DFT results

amorphous SiO₂ slab with an areal density of 4.1 OH per nm², etch step (*O)SiF3 + HF(g) → *OH + SiF4(g) (HF breaking the last Si-O back bond; once the site has reacted with 2 HF), initial bond lengths at one Si site: Si–F 1.56, 1.57, 1.57 Å, Si–O 1.60 Å, cell area 1.45 nm² / r2SCAN+rVV10 (remark: one patch of a glass that a learned potential made; one site of one small amorphous model; the surface is metastable, as it has a lower form) / Bader charge of the reacting Si atom at the transition state 3.39 e / Bader charge of the reacting O atom at the transition state -1.60 e / Bader charge of the reacting F atom at the transition state -0.79 e / Bader charge of the reacting H atom at the transition state 0.69 e